Al₂Pt₅Sr (space group Immm) by r2SCAN => nearest neighbours (Pt–Al) 2.41 Å, nearest neighbours (Sr–Pt) 3.28 Å
ZnPd₃Ti (space group C2/c) by r2SCAN => nearest neighbours (Pd–Zn) 2.62 Å, nearest neighbours (Ti–Pd) 2.62 Å
Mn₂O₃ (manganic oxide) (space group R3̄) by r2SCAN+U => nearest neighbours (Mn–O) 1.90 Å
Na₂SHBr (space group P2₁/m) by r2SCAN => nearest neighbours (H–S) 1.35 Å, nearest neighbours (Na–S) 2.87 Å, nearest neighbours (Na–Br) 2.91 Å